{"compound": "rhombohedral intermetallic BaPd2Zn", "space_group": "R-3m", "method": "BEEF-vdW", "density of electronic states g(E) within roughly 0.2 eV on either side of the Fermi level [states/eV per atom]": 0.400, "mean Fermi velocity ⟨vF⟩ [10⁵ m/s]": 6.205}